DFT results

Q: What does MACE-MPA-0 (machine-learned potential) give for Ba2AlSnAs (P21/m)?
A: The min. optical phonon freq. at Γ (imag. as negative) is 38.38 1/cm.

Task: estimate the LDA result for URhSn5 (P4/mmm).
Answer: volume per atom 22 Å³/atom

Q: What does MACE-MPA-0 (machine-learned potential) give for Mn2FePd6 (Fmmm) (remark: not the ground state; without LO-TO splitting)?
A: The highest Γ-point phonon frequency is 228 1/cm.

Task: estimate the PBEsol+DMFT result for Cs<sub>2</sub>LiRuC<sub>6</sub>N<sub>6</sub> (Fm-3m).
Answer: maximum dynamically screened moment of a d shell in the paramagnetic state 0.745 Bohr magnetons and largest instantaneous d-shell magnetic moment 1.522 Bohr magnetons

Q: What does PET-MAD-S 1.6 (machine-learned potential) give for Ta<sub>5</sub>Zn<sub>3</sub> (I4/mcm)?
A: The B<sub>0</sub> is 166 GPa.

Task: estimate the MACE-MPA-0 (machine-learned potential) result for TiAu2 (P6/mmm).
Answer: B<sub>0</sub> 144 GPa

Task: estimate the mBEEF result for CaCoGe (P4/nmm) (at 9 GPa).
Answer: average DOS within approximately ±0.2 eV of the Fermi level 0.494 states/eV per atom

Q: What does r²SCAN+D3(BJ) give for VSCl (C2/m) (under uniaxial strain of -1.6% in the [010] direction) (remark: doubtful: the average over energy may be far from the value at the Fermi level itself, and can even change the other way)?
A: The average DOS within approximately ±0.2 eV of the Fermi level is 0.609 states/eV per atom.

Task: estimate the PBEsol result for AgCdAlTe<sub>3</sub> (Cm).
Answer: electron effective mass m* 0.08 m_0

Q: What does r2SCAN give for Ti<sub>5</sub>MoFe<sub>6</sub> (Immm) (remark: doubtful: it includes the strain energy of another functional's geometry)?
A: The formation energy from the elements is -0.1 eV atom⁻¹.

Task: estimate the PBEsol result for Nb2RuCu3 (P63/mmc) (on the lattice of Nb2RuAl3).
Answer: B<sub>0</sub> 117 GPa

Q: What does SevenNet-0 (machine-learned potential) give for Fe8Mn3Pt2Ni3 (Amm2) (remark: doubtful: it relaxed to a cell whose proportions differ from the given one's by over 8%)?
A: The min. optical phonon freq. at Γ (imag. as negative) is 62.05 1/cm.